tetragonal Nd$_5$Ir$_2$Bi (space group I4/mcm); r2SCAN (remark: 4f moments left out); total magnetic moment per atom 0.05 μB per atom
NaMo3Te3 (space group P63/m), (31-40) surface; r2SCAN+rVV10 (remark: perhaps lowered by a distortion); surface energy 0.33 J/m²
monoclinic Li$_6$Ba$_2$Mg (space group C2/m); r2SCAN+rVV10; volumetric mass density 2.03 g/cc; decomposition energy ΔE$_d$ (compound minus competing phases) 26 meV per atom; cohesive energy 1.77 eV/atom; electronic density of states at the Fermi level N(E$_F$) 0.55 per eV per atom
(10$\bar{1}$0) hexagonal BaMg$_2$Au$_3$ surface (space group P6/mmm); r2SCAN; electron work function 2.57 eV